First-principles data

formula; space group; case; method; remark; result
hydroxyl-terminated monoclinic ZrO2(-111) with 4.5 bridging OH/nm², loaded with 3.0 HCl/nm²; -; lateral cell area of 1.33 nm²; r2SCAN+rVV10; "a rebuilt layer, which a real surface needn't reach; from a provisional projection"; "mean H-O ICOHP (added H bonded to 1 O) -8.96 eV; mean H-O bond order ICOBI (added H bonded to 1 O) 0.74"
reaction MoO2F2* + B* → MoO2F* + BF* on Mo(110) precovered with 23.2 B per nm²; -; simulation cell of 1.12 nm² in the surface plane; harmonic transition-state theory on RPBE//rev-vdW-DF2; may be too fast, as any rise to the separated fragments isn't counted; "log10 of the forward rate constant in s⁻¹ (200 °C, per site at unit coverages) -0.2; log10 of the forward rate constant in s⁻¹ (300 °C, per site at unit coverages) 2.0; log10 of the forward rate constant in s⁻¹ (400 °C, per site at unit coverages) 3.6"
HfZrO4; Pc; Sc on Hf's site next to interstitial H, polar orthorhombic phase, Hf and Zr in alternate (001) planes, charge +1, spin 1/2, about C1 symmetry, nucleus: O with 2 Zr at 2.04 to 2.14 Å and 1 Hf at 2.15 Å, 2.77 Å from the atom with the most spin; r2SCAN on HSE06 geometries; -; "quadrupole coupling eQVzz/h of ¹⁷O 2.03 MHz; net spin on the atom (in its Voronoi cell) 0.025 electrons"
NiSi (nickel monosilicide); Pnma; As_Si + H_i defect complex, MnP structure type, 96-site supercell model, r = 2.20 Å, 3 common host neighbors, H next to 3 Ni and 1 Si; r2SCAN; -; shortest H-Ni distance 1.68 Å